Computed values

Crystal  Symmetry  experiment  Method  Formation energy [eV/atom]
ZnTe  P-43n  ZnTe (F-43m): formation enthalpy = -30 kcal/mol (298 K)  GGA-PBE  -0.16
beta-B2O3  Cmc21  B2O3 (amorphous): formation enthalpy = -1254.5 kJ/mol (298 K)  GGA-PBE  -2.33